Computed values

At the SevenNet-0 (machine-learned potential) level, HfMnCo [#74] (remark: not the ground state) shows a shear modulus (Hill average) of 38.78 GPa and a Young's modulus (Hill average) of 106.6 GPa.

At the PET-OMat-S (machine-learned potential) level, B20 RhSi [P213] shows a shear modulus (Hill average) of 82.83 GPa, a Young's modulus (Hill average) of 219.9 GPa, an elastic constant C11 of 303.1 GPa, an elastic constant C12 of 167.1 GPa, an elastic constant C44 of 94.48 GPa and a Poisson's ratio (Hill average) of 0.327.

According to PET-OMAD-S (machine-learned potential), Y$_2$CdS$_4$ [#122] has a shear modulus (Hill average) of 25.56 GPa, a Young's modulus (Hill average) of 63.62 GPa, an elastic constant C11 of 71.34 GPa, an elastic constant C12 of 8.53 GPa, an elastic constant C13 of 33.94 GPa and an elastic constant C33 of 96.94 GPa.

At the DFT (r2SCAN) level, AlGa$_2$N$_3$ [#156] shows a shear modulus (Hill average) of 118.4 GPa, a Young's modulus (Hill average) of 297.1 GPa, an elastic constant C11 of 397.8 GPa, an elastic constant C12 of 120.8 GPa and an elastic constant C13 of 86.27 GPa.

At the DFT-LDA level, AsSbSe2Te [R3m] shows a shear modulus (Hill average) of 32.17 GPa, a Young's modulus (Hill average) of 79.87 GPa, an elastic constant C11 of 105.7 GPa, an elastic constant C12 of 31.74 GPa and an elastic constant C13 of 34.30 GPa.

According to MACE-MPA-0 (machine-learned potential), Mn2IrPd [C2/m] has a shear modulus (Hill average) of 56.46 GPa, a Young's modulus (Hill average) of 146.2 GPa, a Poisson's ratio (Hill average) of 0.295, a longitudinal speed of sound in a polycrystal of 4.075 km/s, a transverse speed of sound in a polycrystal of 2.199 km/s and an elastic Debye temperature of 299.5 K.

At the PET-OMat-S (machine-learned potential) level, Hg2SSe [P3m1] shows a shear modulus (Hill average) of 15.47 GPa, a Young's modulus (Hill average) of 41.50 GPa, an elastic constant C11 of 64.98 GPa, an elastic constant C12 of 36.40 GPa, an elastic constant C13 of 28.05 GPa and an elastic constant C33 of 77.18 GPa.

According to PET-OMAD-S (machine-learned potential), Zn6S5Te [Cm] has a shear modulus (Hill average) of 30.51 GPa and a Young's modulus (Hill average) of 79.82 GPa.

At the DFT (PBE) level, Mg$_7$Ta [#225] shows a shear modulus (Hill average) of 29.67 GPa, a Young's modulus (Hill average) of 74.91 GPa, an elastic constant C11 of 71.62 GPa, an elastic constant C12 of 43.05 GPa, an elastic constant C44 of 48.17 GPa and a Poisson's ratio (Hill average) of 0.263.

At the PET-OMat-S (machine-learned potential) level, SnSi$_2$Ge$_3$ [#8] (Cm ordering) shows a shear modulus (Hill average) of 41.13 GPa, a Young's modulus (Hill average) of 100.4 GPa, a highest zone-centre vibration of the computed cell of 383.1 cm⁻¹ and an energy relative to the Imm2 order of 14.54 meV/atom.

At the DFT (PBEsol) level, Rb$_4$SnS$_4$ [#215] shows a shear modulus (Hill average) of 8.03 GPa, a Young's modulus (Hill average) of 20.75 GPa, an elastic constant C11 of 31.06 GPa, an elastic constant C12 of 9.34 GPa and an elastic constant C44 of 6.56 GPa.

According to PET-OMat-S (machine-learned potential), CoAuAg$_6$In$_4$ [#8] has a shear modulus (Hill average) of 18.72 GPa, a Young's modulus (Hill average) of 51.93 GPa, a Poisson's ratio (Hill average) of 0.387, a longitudinal speed of sound in a polycrystal of 3.181 km/s, a transverse speed of sound in a polycrystal of 1.367 km/s and an elastic Debye temperature of 172.9 K.

According to PBE+D3(BJ), In$_4$Te$_2$SeS [#156] has a shear modulus (Hill average) of 13.51 GPa, a Young's modulus (Hill average) of 34.69 GPa, an elastic constant C11 of 56.55 GPa, an elastic constant C12 of 19.38 GPa, an elastic constant C13 of 16.07 GPa and an elastic constant C33 of 33.28 GPa.

At the vdW-DF2 level, SrCuN [#194] shows a shear modulus (Hill average) of 29.18 GPa, a Young's modulus (Hill average) of 77.49 GPa, an elastic constant C11 of 119.0 GPa, an elastic constant C12 of 86.96 GPa, an elastic constant C13 of 32.47 GPa and an elastic constant C33 of 137.5 GPa.

According to PET-OMat-S (machine-learned potential), VGeO4 [Cmmm] has a shear modulus (Hill average) of 118.4 GPa, a Young's modulus (Hill average) of 299.8 GPa, a Poisson's ratio (Hill average) of 0.266, a longitudinal speed of sound in a polycrystal of 8.472 km/s, a transverse speed of sound in a polycrystal of 4.786 km/s and an elastic Debye temperature of 734.7 K.

At the DFT (PBEsol) level, LaSc$_2$N$_3$ [#164] (constrained to the YSc$_2$N$_3$ lattice) shows a shear modulus (Hill average) of 130.4 GPa, a Young's modulus (Hill average) of 329.9 GPa, an elastic constant C11 of 367.8 GPa, an elastic constant C12 of 130.9 GPa, an elastic constant C13 of 172.2 GPa and an elastic constant C33 of 438.9 GPa.